DFT-PBEsol gives Sc3Hf3MnTeSe (P-6) an energy of mixing ΔE$_{mix}$ (reference states: Sc$_3$Hf$_3$MnTe$_2$ and Sc$_3$Hf$_3$MnSe$_2$, both in space group P$\bar{6}$2m) of 4.719 meV/atom.